Simulation summary

Task: estimate the r²SCAN+rVV10 result for SrPt4Bi12 in Im-3, #204.
Answer: color coordinate L* 82, CIE a* -1, CIELAB b* 3 and metric chroma C*_ab 3

Task: estimate the r²SCAN result for CaAg2Ge2 in I4/mmm, #139.
Answer: color coordinate L* 69, CIE a* -2, CIELAB b* -6 and metric chroma C*_ab 6

Q: What does r²SCAN give for LaScNi4 in F-43m, #216?
A: The color coordinate L* is 83, the CIE a* is 0.00, the CIELAB b* is 6 and the metric chroma C*_ab is 6.

Q: What does r²SCAN+rVV10 give for Rb6HgO2 in P-31m?
A: The color coordinate L* is 46, the CIE a* is -5, the CIELAB b* is 21 and the metric chroma C*_ab is 21.